compound & functional & remark & effective work function [eV] \\
\hline
largely disordered Tc3Sr on top of Al2O3, interfacial oxygen 4.5 nm⁻² & r²SCAN & a learned potential made the glass; this method failed its lab check & 3.376 \\